A (100) slab of magnesium lanthanum iridium silicide (MgLaIrSi2) (space group I-4m2) (8.2 Å thick layer) was studied in N12, where its theoretical Eg equals 0.00 eV.

Within MS1, the neutral point defect Vac_In (next to 1 P and 3 Sb) in ordered In0.5Al0.5P0.25Sb0.75 (space group Pm) (32-site supercell, all Δμ = 0 relative to the elemental phases) (remark: doubtful: it includes the strain energy of another functional's geometry) is found to have a ΔEf of 1.54 eV.

Ca2C3 (space group Pnnm) was studied in PBEsol, where its electron effective mass equals 0.70 m_0.

A (010) slab of La2C2O (space group C2/c) (4.3 Å thick layer) was studied in r2SCAN, where its density of states within about 0.2 eV of the Fermi energy equals 0.427 states/eV per atom.

Within HSE06, the neutral point defect In_i in indium gallium phosphide (InGa6P7) (space group P1) (supercell of 28 atoms) is found to have a theoretical max. energy gap near EF of 0.634 eV and a theoretical energy gap between occupied and unoccupied states of 0.000 eV.

Within mTASK, the (11-20) surface of GaBAs2 (space group P3m1) (14.6 Å film) is found to have a VBM depth below vacuum of 4.35 eV.

Within r2SCAN, the point defect H_O (site 3 of 3) in tantalum oxide (Ta2O5) (space group Cmmm) (dopant: H, 10%) is found to have a net spin magnetisation per cell of 0.920 μ_B and a largest on-site spin moment of 0.175 μ_B.

HfZr5GaSb2 (space group Amm2) was studied in BEEF-vdW, where its heat of formation equals -0.60 eV/atom.